DFT results

1. zinc-blende InP (F-43m), Au on In's site, charge -2, atom: In with 4 P at 2.52 to 2.58 Å, 4.1 Å from the defect: DFT-r2SCAN ground-state Bader charge of In 0.81 e, change in In Bader charge relative to the perfect crystal -0.01 e
2. Ti2CN (I41/amd), In migration by the vacancy mechanism, an ordered alloy, on Ti's site, paired with a vacancy of Ti: DFT-r2SCAN net Bader charge of the In atom in the transition state 1.54 e, local magnetic moment on In in the transition state 0 Bohr magnetons, relaxation volume at the saddle point 11.4 Å^3, shortest In-N interatomic distance at the saddle point 2.18 angstrom, shortest In-C interatomic distance at the saddle point 2.22 angstrom
3. In atom dissolved interstitially in amorphous HfO2, total charge +3, sample mean over the set of cells: DFT-r2SCAN (remark: a learned potential made the glass) q_Bader(In) at the migration saddle 1.88 e, total magnetic moment at the transition state of migration 0.0 Bohr magnetons, first-neighbor distance of In at the saddle point for migration 2.01 angstrom, strain energy of the glass at the transition state of migration 5.91 eV
4. Ta4N5 (I4/m), migration of the indium interstitial: DFT-r2SCAN Bader charge of In in the lowest-energy configuration 1.78 e, magnetic moment of In in the lowest-energy state 0 Bohr magnetons, defect-induced volume change upon relaxation, lowest-energy state 12.6 Å^3, shortest In-N distance in the lowest-energy state 2.18 angstrom
5. amorphous Al2O3 surface at a coverage of 7.2 OH per nm², In atom (in C2H6In; bonded to 2 C, and to 2 O of the surface) of the adsorbed product of the step O-H* + InMe3 → O-InMe2* + CH4, adsorbed at a surface density of 0.90 × 10¹⁴ per cm²: r²SCAN on r²SCAN+rVV10 geometries (remark: one small patch, and a learned potential made the glass; the surface is metastable, as it has a lower form; the product may have lower forms) Bader charge on In in the ground state 1.40 e, Bader atomic charge q(In) in the core-hole final state, hole charge counted 1.80 e, extra electrons in the adsorbate's Bader volumes with the core hole relative to the ground state (overestimate of charge transfer) 0.22
6. In atom dissolved interstitially in amorphous Cu50Ta50, relaxation started from the biggest holes in the network, averaged over sites: DFT-r2SCAN (remark: a learned potential made the glass) electrons lost by In at its resting site (Bader analysis) -0.09 e, volume of the Bader basin of In at its resting site 17.8 Å^3, atomic magnetic moment of In at a local energy minimum 0 Bohr magnetons, nearest-neighbor distance of In in the relaxed structure 2.56 angstrom
7. Cu (copper) (Fm-3m), (111) cleavage with In replacing Cu atoms at the fracture plane, 18.09 In nm⁻² = 1 In per 2D primitive cell, cell charge q = 0, layer spacing d = 2.06 Å at the cut, In-bearing surface relaxed after cleavage: DFT-r2SCAN net Bader charge of indium 0.09 e, minimum In-In distance 2.527 angstrom, In height above the topmost host atom 2.48 angstrom
8. In atom dissolved interstitially in amorphous TaC, relaxation started from the biggest holes in the network, averaged over sites: DFT-r2SCAN (remark: a learned potential made the glass) electrons lost by In at its resting site (Bader analysis) 0.39 e, volume of the Bader basin of In at its resting site 17.4 Å^3, atomic magnetic moment of In at a local energy minimum 0 Bohr magnetons, nearest-neighbor distance of In in the relaxed structure 2.29 angstrom
9. substitutional In on the Ir site in amorphous Ir45Ta55, site average: DFT-r2SCAN (remark: a learned potential made the glass) In Bader charge 0.16 e, atomic volume of In from Bader analysis 16.0 Å^3, local magnetic moment of In 0 Bohr magnetons, nearest-neighbour distance from In 2.63 angstrom